First-principles data

Ti12W16C19 (space group R3m)
functional: DFT-r2SCAN
magnetic moment per atom: 0.00 μ_B/atom

Ni4AlAs3 (space group P-6m2)
functional: DFT-r2SCAN
magnetic moment per atom: 0.00 μ_B/atom

Pb2TiO5 (space group P1)
functional: r²SCAN+rVV10
magnetic moment per atom: 0.00 μ_B/atom

CeOsIr (space group Imma)
functional: DFT-r2SCAN
magnetic moment per atom: 0.00 μ_B/atom

Hf3GeC2 (space group P6_3/mmc)
functional: DFT-r2SCAN
magnetic moment per atom: 0.00 μ_B/atom

silicon dioxide (SiO2) (space group C2)
functional: r²SCAN+rVV10
magnetic moment per atom: 0.00 μ_B/atom

Ni2C (space group R-3m)
functional: DFT-r2SCAN
magnetic moment per atom: 0.47 μ_B/atom

BiFe4SbO9 (space group Pmc2_1)
functional: r²SCAN+U
magnetic moment per atom: 0.00 μ_B/atom

PrCo2Al8 (space group Pbam)
functional: DFT-r2SCAN
remark: 4f moments left out
magnetic moment per atom: 0.00 μ_B/atom

Bi2IrVTe6 (space group R3)
functional: r²SCAN+rVV10
magnetic moment per atom: 0.20 μ_B/atom

Bi2Mn4O9 (space group C2/c)
functional: DFT-HSE06
magnetic moment per atom: 0.00 μ_B/atom

MnZr3N5 (space group P2_1/c)
functional: DFT-r2SCAN
remark: the magnetic order is undecided
magnetic moment per atom: 0.00 μ_B/atom